DFT results

According to r²SCAN+rVV10, La<sub>3</sub>InO<sub>6</sub> (space group Ia-3, cubic) has a mean surface energy of the equilibrium shape of 0.823 J/m², a flatness of the equilibrium shape of 1, an elongation of the equilibrium shape of 1 and a formation energy of a 5 nm particle of -3.055 eV per atom.
According to r²SCAN+rVV10, Nb5Pd2 (space group Fmmm) has a mean surface energy of the equilibrium shape of 2.54 J/m², a share of the equilibrium shape on its main form of face of 34.4 %, a flatness of the equilibrium shape of 1.09, an elongation of the equilibrium shape of 1.01, a sphericity of the equilibrium shape of 0.96 and a formation energy of a 5 nm particle of 0.132 eV per atom.
According to DFT-LDA, Zr2CTe (space group P63/mmc) has a mean surface energy of the equilibrium shape of 1.60 J/m², a share of the equilibrium shape on its main form of face of 34 %, a flatness of the equilibrium shape of 1.175, an elongation of the equilibrium shape of 1, a sphericity of the equilibrium shape of 0.94 and a formation energy of a 5 nm particle of -0.810 eV per atom.
At the r2SCAN meta-GGA level, Hf<sub>2</sub>Ta<sub>3</sub>Si<sub>4</sub> (space group Pnma, orthorhombic) shows a mean surface energy of the equilibrium shape of 2.22 J/m², a share of the equilibrium shape on its main form of face of 16 %, a flatness of the equilibrium shape of 1.072, an elongation of the equilibrium shape of 1.02, a sphericity of the equilibrium shape of 0.96 and a formation energy of a 5 nm particle of -0.513 eV per atom.
At the DFT (PBEsol) level, Ti<sub>4</sub>MoCo (space group Cmmm, orthorhombic) shows a mean surface energy of the equilibrium shape of 2.139 J/m², a flatness of the equilibrium shape of 1.15, an elongation of the equilibrium shape of 1.02, a sphericity of the equilibrium shape of 0.95 and a formation energy of a 5 nm particle of 0.086 eV per atom.
According to r2SCAN meta-GGA, perovskite calcium titanate (space group Pnma, orthorhombic) has a mean surface energy of the equilibrium shape of 1.178 J/m², a share of the equilibrium shape on its main form of face of 46 %, a flatness of the equilibrium shape of 1, an elongation of the equilibrium shape of 1, a sphericity of the equilibrium shape of 0.94 and a formation energy of a 5 nm particle of -3.342 eV per atom.
At the r2SCAN meta-GGA level, Rb<sub>5</sub>YO<sub>4</sub> (space group Pbca, orthorhombic) shows a mean surface energy of the equilibrium shape of 0.35 J/m², a share of the equilibrium shape on its main form of face of 62 %, a flatness of the equilibrium shape of 1.2, an elongation of the equilibrium shape of 1.046, a sphericity of the equilibrium shape of 0.92 and a formation energy of a 5 nm particle of -1.734 eV per atom.
According to r2SCAN meta-GGA, Fe4Ni5 (space group I4/mmm) has a mean surface energy of the equilibrium shape of 2.42 J/m², a flatness of the equilibrium shape of 1.04, an elongation of the equilibrium shape of 1, a sphericity of the equilibrium shape of 0.95 and a formation energy of a 5 nm particle of 0.119 eV per atom.
According to r2SCAN meta-GGA, Sc<sub>3</sub>BO<sub>6</sub> (space group Pnma, orthorhombic) has a mean surface energy of the equilibrium shape of 1.229 J/m², a share of the equilibrium shape on its main form of face of 60 %, a flatness of the equilibrium shape of 1, an elongation of the equilibrium shape of 1.13, a sphericity of the equilibrium shape of 0.92 and a formation energy of a 5 nm particle of -3.425 eV per atom.
At the DFT (PBEsol) level, Lu<sub>4</sub>SiS<sub>3</sub> (space group I4/mmm, tetragonal) (face: (0 0 1)) shows a mean surface energy of the equilibrium shape of 0.81 J/m², a flatness of the equilibrium shape of 1, an elongation of the equilibrium shape of 1.06, a sphericity of the equilibrium shape of 0.81, a formation energy of a 5 nm particle of -1.575 eV per atom and a share of the equilibrium shape on {001} of 32 %.
According to r2SCAN meta-GGA, Ti<sub>2</sub>MoIn (space group Fm-3m, cubic) has a mean surface energy of the equilibrium shape of 2.04 J/m², a flatness of the equilibrium shape of 1, an elongation of the equilibrium shape of 1, a sphericity of the equilibrium shape of 0.97 and a formation energy of a 5 nm particle of 0.071 eV per atom.
According to r2SCAN meta-GGA, FeNi<sub>5</sub>Al<sub>2</sub> (space group P4/mmm, tetragonal) has a mean surface energy of the equilibrium shape of 2.15 J/m², a flatness of the equilibrium shape of 1.04, an elongation of the equilibrium shape of 1, a sphericity of the equilibrium shape of 0.93 and a formation energy of a 5 nm particle of -0.183 eV per atom.
According to r2SCAN meta-GGA, BaSr<sub>4</sub>O<sub>5</sub> (space group R-3m, rhombohedral) has a mean surface energy of the equilibrium shape of 0.54 J/m², a share of the equilibrium shape on its main form of face of 100 %, a flatness of the equilibrium shape of 1, an elongation of the equilibrium shape of 1, a sphericity of the equilibrium shape of 0.81 and a formation energy of a 5 nm particle of -2.827 eV per atom.
According to r²SCAN+rVV10, K<sub>3</sub>TaTe<sub>2</sub>Se<sub>2</sub> (space group Pnma, orthorhombic) has a mean surface energy of the equilibrium shape of 0.25 J/m², a flatness of the equilibrium shape of 1.109, an elongation of the equilibrium shape of 1.03, a sphericity of the equilibrium shape of 0.93 and a formation energy of a 5 nm particle of -1.063 eV per atom.
At the r2SCAN meta-GGA level, brannerite-type magnesium metavanadate (face: (1 0 -1)) shows a mean surface energy of the equilibrium shape of 0.65 J/m², a share of the equilibrium shape on its main form of face of 29 %, a flatness of the equilibrium shape of 1.378, an elongation of the equilibrium shape of 1.03, a sphericity of the equilibrium shape of 0.88 and a formation energy of a 5 nm particle of -2.601 eV per atom.
At the DFT (PBEsol) level, Ti<sub>2</sub>CuSb<sub>3</sub> (space group P-4m2, tetragonal) shows a mean surface energy of the equilibrium shape of 1.06 J/m², a share of the equilibrium shape on its main form of face of 29 %, a flatness of the equilibrium shape of 1.253, an elongation of the equilibrium shape of 1, a sphericity of the equilibrium shape of 0.92 and a formation energy of a 5 nm particle of -0.186 eV per atom.
According to r2SCAN meta-GGA, α-hafnium has a mean surface energy of the equilibrium shape of 2.009 J/m², a share of the equilibrium shape on its main form of face of 44 %, a flatness of the equilibrium shape of 1, an elongation of the equilibrium shape of 1.02, a sphericity of the equilibrium shape of 0.97 and a formation energy of a 5 nm particle of 0.346 eV per atom.
According to r²SCAN+rVV10, SrAu2 (space group Imma) has a mean surface energy of the equilibrium shape of 0.869 J/m², a share of the equilibrium shape on its main form of face of 48 %, a flatness of the equilibrium shape of 1.24, an elongation of the equilibrium shape of 1, a sphericity of the equilibrium shape of 0.93 and a formation energy of a 5 nm particle of -0.587 eV per atom.
According to r2SCAN meta-GGA, GaSiO<sub>3</sub> (space group C2/c, monoclinic) (remark: with most of the surface rearranged) has a mean surface energy of the equilibrium shape of 0.11 J/m², a share of the equilibrium shape on its main form of face of 56 %, a flatness of the equilibrium shape of 2.43, an elongation of the equilibrium shape of 1.2, a sphericity of the equilibrium shape of 0.71 and a formation energy of a 5 nm particle of -2.309 eV per atom.
According to r2SCAN meta-GGA, TiCu<sub>3</sub>Al (space group R-3m, rhombohedral) has a mean surface energy of the equilibrium shape of 1.638 J/m², a flatness of the equilibrium shape of 1.14, an elongation of the equilibrium shape of 1, a sphericity of the equilibrium shape of 0.95 and a formation energy of a 5 nm particle of 0.012 eV per atom.
According to r²SCAN+rVV10, Sr<sub>3</sub>GaGe<sub>3</sub> (space group Imm2, orthorhombic) has a mean surface energy of the equilibrium shape of 0.66 J/m², a share of the equilibrium shape on its main form of face of 63 %, a flatness of the equilibrium shape of 1.2, an elongation of the equilibrium shape of 1.17, a sphericity of the equilibrium shape of 0.88 and a formation energy of a 5 nm particle of -0.532 eV per atom.
According to r²SCAN+rVV10, La<sub>10</sub>Cu<sub>2</sub>Sn<sub>3</sub>Bi<sub>3</sub> (space group P-62m, hexagonal) has a mean surface energy of the equilibrium shape of 0.95 J/m², a share of the equilibrium shape on its main form of face of 50 %, a flatness of the equilibrium shape of 1, an elongation of the equilibrium shape of 1.02, a sphericity of the equilibrium shape of 0.94 and a formation energy of a 5 nm particle of -0.597 eV per atom.
At the r2SCAN meta-GGA level, Ti<sub>2</sub>Ge (space group I4/mmm, tetragonal) shows a mean surface energy of the equilibrium shape of 1.782 J/m², a share of the equilibrium shape on its main form of face of 43 %, a flatness of the equilibrium shape of 1.06, an elongation of the equilibrium shape of 1, a sphericity of the equilibrium shape of 0.93 and a formation energy of a 5 nm particle of -0.412 eV per atom.
At the DFT (PBEsol) level, WC-type vanadium nitride (space group P-6m2, hexagonal) (face: (0 0 1)) shows a mean surface energy of the equilibrium shape of 3.44 J/m², a flatness of the equilibrium shape of 1, an elongation of the equilibrium shape of 1.1, a sphericity of the equilibrium shape of 0.96, a formation energy of a 5 nm particle of -1.152 eV per atom and a share of the equilibrium shape on {001} of 1.4 %.